DFT results

With PBE, we obtain for alpha-tantalum metal a density of states within about 0.2 eV of the Fermi level of 1.346 states/eV per atom and a mean Fermi velocity of 5.889 10⁵ m/s. Calculations on cubic antiperovskite Na3OCl (+2% biaxial strain in the (111) plane, other dimensions held) with PBEsol (remark: without LO-TO splitting) yield a highest zone-center phonon frequency of 379 cm⁻¹. Calculations on tetragonal ordered SrZr0.5Ti0.5O3 (I4/m) (+1.5% biaxial strain in the (001) plane, other dimensions held) with PBE yield a calculated smallest direct gap of 2.512 eV. With PET-OMat-S (machine-learned potential), we obtain for orthorhombic ordered In0.5Ga0.5P0.5As0.5 (Pmm2) an elastic Debye temperature of 298.6 K.